Compound; Space group; Functional; Distance to the next valence band [eV]
SrTe₂; I4/mcm; r2SCAN+rVV10; 1.16